Calculated properties

formula & case & theory & remark & quadrupole coupling C_Q of ¹⁷O [MHz] \\
\hline
non-crystalline InGaZnO$_{4}$ & O atom (bonded to 3 In; 3.08 Å from the defect) at an O vacancy (charge 0; the missing O was bonded to 2 Ga and 1 Zn; nearest metals Ga at 1.4 Å, Ga at 1.5 Å, Zn at 2.8 Å, In at 2.9 Å and In at 3.4 Å) & HSE06 on r2SCAN geometries & such values missed their lab check; a learned potential made the glass; includes a lasting rearrangement of the glass & 5.91 \\